Calculated properties

Within RPBE on r²SCAN geometries, interstitial Sb in W2C (P-31m) (remark: not checked against measurements; a lower, disordered structure isn't counted) is found to have a dissolution energy of Sb, referenced to bulk Sb of 8.40 eV.